GGA-PBEsol predicts that monoclinic GaAlO3 (C2/m) (-2% biaxial strain in the (001) plane) has a lattice parameter a of 11.87 Å, a cell length b of 2.940 Å, a lattice parameter c of 5.792 Å, a mass density of 4.891 g/cm^3, a mean distance to the closest neighbouring atom of 1.801 Å and a min. O–1NN distance of 1.756 Å.

GGA-PBE predicts that ordered Ga0.5Al0.5Sb (No. 160) has a lattice parameter a of 4.402 Å, a lattice parameter c of 21.56 Å, a mass density of 4.686 g/cm^3 and a mean distance to the closest neighbouring atom of 2.694 Å.

r2SCAN meta-GGA predicts that Ca2ScCoO5 (Ima2) has a magnetic moment of 0.00 μB/atom.

GGA-PBEsol gives Pb2Si (lead silicide) (No. 44) a formation enthalpy of 0.44 eV atom⁻¹.

PET-OMAD-S (machine-learned potential) predicts that intermetallic PtCu4Al2 (No. 160) (uniaxial strain ∥ [0001]: -1.6%) has a volume per atom of 13.0 Å³/atom.

GGA-PBEsol predicts that GaScSi2O7 (No. 5) (under an applied pressure of 10 GPa) has a maximum distance from Ga to its first-shell neighbors of 2.021 Å and a ΔV/V of -5.419 %.

CHGNet 0.3.0 (machine-learned potential) predicts that ordered Hf0.25Zr0.75O2 (No. 25) has a volume per atom of 11.6 Å³/atom.

PET-MAD-S 1.6 (machine-learned potential) gives Sc2GaN3 (scandium gallium nitride) (No. 139) a formation enthalpy of -1.51 eV atom⁻¹.

GGA-PBEsol predicts that TaNbMoC3 (tantalum niobium molybdenum carbide) (No. 44) has a mass density of 10.48 g/cm^3, a mean distance to the closest neighbouring atom of 2.193 Å, a lattice parameter a of 3.112 Å, a cell length b of 4.409 Å, a lattice parameter c of 9.376 Å and an average nearest-neighbor distance at the 6-coordinate Mo site of 2.210 Å.

PW91 gives ordered Cd2Bi3I0.5Cl0.5 (No. 5) (remark: doubtful: it includes the strain energy of another functional's geometry) a formation enthalpy of -0.17 eV atom⁻¹.

MACE-MPA-0 (machine-learned potential) predicts that ScPO4 (No. 82) has a formation enthalpy of -3.00 eV atom⁻¹.

GGA-PBEsol predicts that CsAgO (Cmcm) has a hole effective mass mh* harmonically averaged over directions of 0.649 m₀, a polycrystalline shear modulus in the Voigt-Reuss-Hill approximation of 4.25 GPa, an isotropic Young's modulus in the Voigt–Reuss–Hill (VRH) scheme of 11.98 GPa, a Poisson's ratio (Voigt–Reuss–Hill average) of 0.410 and an isotropic aggregate VP of 2.394 km s⁻¹.